Calculated properties

Crystal	Symmetry	Case	Theory	Remark	Result
cesium samarium sulfide (CsSmS2)	R-3m, rhombohedral	-	MGGAC	-	density of states within about 0.2 eV of the Fermi level 1.102 states/eV per atom; mean Fermi velocity 0.614 10⁵ m/s; spin polarisation near the Fermi level 100 %; largest spin moment on one atom 4.964 μB
Hf2TaNi intermetallic	P4/mmm, tetragonal	(110) surface, 11.0 Å thick film	DFT (PBEsol)	-	density of states within about 0.2 eV of the Fermi level 0.966 states/eV per atom
calcium palladium platinum germanide (CaPdPtGe2)	I-4m2, tetragonal	(100) surface, 4.3 Å thick film	HSE12s+SOC	-	density of states within about 0.2 eV of the Fermi level 0.504 states/eV per atom
TiTaCu	P4/nmm	(100) surface, 9.5 Å film	optB88-vdW	-	density of states within about 0.2 eV of the Fermi level 1.036 states/eV per atom
MgAgBi intermetallic	F-43m, cubic	-	MVS	-	density of states within about 0.2 eV of the Fermi level 0.172 states/eV per atom; mean Fermi velocity 7.756 10⁵ m/s
Pd2AgSn4 intermetallic	R-3m, rhombohedral	(10-11) surface, 11.2 Å thick film	HISS	-	density of states within about 0.2 eV of the Fermi level 0.270 states/eV per atom
L12 Pt3In(111) surface	-	9.2 Å thick film	HSE06 hybrid DFT	-	density of states within about 0.2 eV of the Fermi level 0.583 states/eV per atom
TiNb2Mo intermetallic	Fm-3m, cubic	(110) surface, 4.5 Å thick film	r2SCAN+SOC	-	density of states within about 0.2 eV of the Fermi level 1.334 states/eV per atom
scandium gold silicide (ScAuSi)	P-6m2, hexagonal	-	DFT-LDA	-	density of states within about 0.2 eV of the Fermi level 0.415 states/eV per atom
Sr2Mn3As2O2(100) surface	I4/mmm, tetragonal	3.9 Å thick film	vdW-DF	doubtful	density of states within about 0.2 eV of the Fermi level 0.547 states/eV per atom
TaMo10 intermetallic	C2/m, monoclinic	(110) surface, 4.1 Å thick film	rev-vdW-DF2	-	density of states within about 0.2 eV of the Fermi level 1.023 states/eV per atom
InGa3AsSb3	R3m	-	HSE06 hybrid DFT	-	density of states within about 0.2 eV of the Fermi level 0.032 states/eV per atom
zirconium oxide (Zr3O2)	-	(10-11)-oriented film, ~12 Å thick, outermost Zr replaced by Hf	r2SCAN meta-GGA	-	density of states within about 0.2 eV of the Fermi level 0.507 states/eV per atom
indium bismuth sulfide (InBiS2)	P21/m, monoclinic	(100) surface, 12.5 Å thick film	r2SCAN+SOC	-	density of states within about 0.2 eV of the Fermi level 0.182 states/eV per atom
yttrium silver aluminum germanide (YAgAl4Ge2)	R-3m, rhombohedral	(10-10) surface, 4.9 Å thick film	r2SCAN meta-GGA	-	density of states within about 0.2 eV of the Fermi level 0.582 states/eV per atom
La2PTe	R3m	(11-20) surface, 8.5 Å film	r2SCAN meta-GGA	-	density of states within about 0.2 eV of the Fermi level 0.534 states/eV per atom